Calculated properties

a-HfO2 (6.7 OH/nm²), reaction O-H* + ZrCp(NMe2)3 → O-Zr(C5H5)(NMe2)2* + HNMe2 (ZrCp(NMe2)3 = (cyclopentadienyl)tris(dimethylamido)zirconium) at a full inhibitor layer of butanethiol (bound by BuSH + OH* → C4H9S* + H2O; 3.3 per nm²), 1.19 nm² cell, gas at 10 Pa / transition-state theory on optB88-vdW//r²SCAN+rVV10 (remark: not checked against measurements; a surface atom is drawn up, over an unknown barrier; from a constrained structure, not a true saddle; one patch of a glass that a learned potential made; with estimated vibrations) / log10 of the site-normalized net reaction rate in s⁻¹ at 150 °C, with competing channels neglected: -12.7 / log10 of the site-normalized net reaction rate in s⁻¹ at 250 °C, with competing channels neglected: -11.3 / log10 of the site-normalized net reaction rate in s⁻¹ at 350 °C, with competing channels neglected: -10.3
clean W(110) surface, reaction WCl5 → WCl4* + Cl* at a full inhibitor layer of butanethiol (bound by BuSH → C4H9S* + ½ H2; 6.1 per nm²), 1.48 nm² cell / rev-vdW-DF2//r²SCAN+rVV10 (remark: not checked against measurements; the inhibitors move aside, over an unknown barrier; the top may be a constrained point on the way into the layer) / transition-state energy relative to the separated reactants: 2.63 eV
clean TiN (100) facet, reaction [C4H9S]* + AlHMe2 → Me* + [C4H9S]AlHMe (AlHMe2 = hydridodimethylaluminium) at a full inhibitor layer of butanethiol (bound by BuSH → C4H9S* + ½ H2; 5.6 per nm²), less one molecule per cell,, 1.78 nm² cell / r²SCAN+rVV10 (remark: not checked against measurements; from a constrained structure, not a true saddle; other bonds change too; the products lie above the transition state; the reference layer relaxed to a lower form; the top may be a constrained point on the way into the layer) / transition-state energy relative to the separated reactants: 0.17 eV
bare Cu(111), reaction AlH3(NMe3) → AlH3* + NMe3* (AlH3(NMe3) = trihydrido(trimethylamine)aluminium) at a full inhibitor layer of butanethiol (bound by BuSH → C4H9S* + ½ H2; 6.1 per nm²), 1.48 nm² cell, gas at 10 Pa / transition-state theory on rev-vdW-DF2//r²SCAN+rVV10 (remark: not checked against measurements; a higher saddle may lie on the way; an unconfirmed saddle; includes a rearrangement of the surface; other bonds change too; the inhibitors move aside, over an unknown barrier; with estimated vibrations) / k_B T² d ln k/dT for the reaction from the adsorbed state at 250 °C: 2.39 eV / log10 of the forward rate constant from the adsorbed state (s⁻¹) at 250 °C: -10.7 / log10(k_−1/s⁻¹) for the reverse step at 250 °C: -11.0 / lg of the reactive collision probability at the surface at 250 °C: -25.7
clean Ru(0001) surface, reaction Ru(tmm)(CO)3 → Ru(tmm)(CO)2* + CO* (Ru(tmm)(CO)3 = tricarbonyl(trimethylenemethane)ruthenium) at a full inhibitor layer of p-toluidine (bound by toluidine → C7H8N* + ½ H2; 1.9 per nm²), 1.57 nm² cell / optB88-vdW//r²SCAN+rVV10 (remark: not checked against measurements; from a constrained structure, not a true saddle; the inhibitors move aside, over an unknown barrier; the top may be a constrained point on the way into the layer) / transition-state energy relative to the separated reactants: 0.27 eV / TS energy on the inhibited surface relative to that on the uninhibited surface, each at its best site: 3.42 eV
dried amorphous SiO2, with strained, exposed Si and 1.4 free OH per nm², reaction [C4H9S]* + Ru(tmm)(CO)3 → [C4H9S]Ru(tmm)(CO)2* + CO (Ru(tmm)(CO)3 = tricarbonyl(trimethylenemethane)ruthenium) at a full inhibitor layer of butanethiol (bound by BuSH → C4H9S* + H*; 0.7 per nm²), 1.45 nm² cell, gas at 10 Pa / transition-state theory on rev-vdW-DF2//r²SCAN+rVV10 (remark: not checked against measurements; an unconfirmed saddle; one patch of a glass that a learned potential made; the slab has a lower form; with estimated vibrations) / log10 of the site-normalized net reaction rate in s⁻¹ at 150 °C, with competing channels neglected: -15.8 / log10 of the site-normalized net reaction rate in s⁻¹ at 250 °C, with competing channels neglected: -13.0 / log10 of the site-normalized net reaction rate in s⁻¹ at 350 °C, with competing channels neglected: -11.0
clean Ru(0001) surface versus an a-Ta2O5 surface with 4.7 OH groups per nm², initial uptake of tris(acetylacetonato)ruthenium with no inhibitor, precursor at 10 Pa / transition-state theory on optB88-vdW//r²SCAN+rVV10 (no better than guessing on published processes) (remark: r2SCAN+rVV10 missed its lab check on sticking probabilities; first steps on ideal surfaces, not a film's selectivity; one patch of a glass that a learned potential made; the slab has a lower form; this approach missed its lab check on selectivity; uptake on Ru(0001) may be too high) / orders of magnitude by which uptake on Ru(0001) is faster than on Ta2O5 at 150 °C: 0.0 / orders of magnitude by which uptake on Ru(0001) is faster than on Ta2O5 at 350 °C: 5.4